Computed values

Q: What does r2SCAN+rVV10 give for a shorted capacitor of tetragonal (P4mm) PbZr0.5Ti0.5O3 (001) between Al(001) electrodes (16 cation planes thick, ending in (Zr,Ti)O2 below and PbO above, ordered alloy, fcc Al strained to fit the film, abrupt single-domain model, polarized away from the top interface, planes counted from the interface that the polarization points away from) (remark: not checked against measurements)?
A: The out-of-plane polar displacement of cations relative to anions in cation layer 13 is 0.45 Å, the out-of-plane polar displacement of cations relative to anions in cation layer 14 is 0.34 Å, the out-of-plane polar displacement of cations relative to anions in cation layer 15 is 0.41 Å and the out-of-plane polar displacement of cations relative to anions in cation layer 16 is 0.41 Å.

Task: estimate the r2SCAN+rVV10 result for a shorted capacitor with a tetragonal BaTiO₃ (001) ferroelectric layer (P4mm) on SrRuO₃(001) with SrO termination and under Au(001) (17 cation planes thick, ending in TiO2, cubic perovskite SrRuO3 and fcc Au strained to fit the film, abrupt single-domain model, polarized away from the top interface, reached by spontaneous reversal from the opposite polarity, planes counted from the interface that the polarization points away from) (remark: not checked against measurements).
Answer: out-of-plane polar displacement of cations relative to anions in cation layer 13 0.14 Å, out-of-plane polar displacement of cations relative to anions in cation layer 14 0.12 Å, out-of-plane polar displacement of cations relative to anions in cation layer 15 0.14 Å, out-of-plane polar displacement of cations relative to anions in cation layer 16 0.13 Å and out-of-plane polar displacement of cations relative to anions in cation layer 17 0.10 Å